Hf3TaN [Pm-3m, #221] by HSE06 => computed band gap 0.00 eV
CdAlBiTe [R3m, #160] by HSE06 => computed lowest direct band-gap energy E_dir 0.545 eV, harmonic mean of the directional hole effective masses 0.076 mₑ
SrCaZrPbO6 [R3, #146], uniaxially strained by -1.6% along [1-100] by HSEsol+SOC => computed lowest direct band-gap energy E_dir 4.076 eV
K2H2SSe [Pm, #6] by WC => electron effective mass m* 0.36 mₑ
Cd2InBi [P4/mmm, #123] by r2SCAN => cell volume per atom 26.0 Å³ per atom
Mo2Ge [P4/nmm, #129], constrained to the Ti2Ge lattice by HSE06 (remark: without LO-TO splitting) => ω_max(Γ) 256 cm⁻¹
CaInFeF6 [P312, #149] by BLYP => net spin moment 0.56 μ_B/atom
In3GaAlAs5 [Cm] by PBE0 => computed lowest direct band-gap energy E_dir 1.482 eV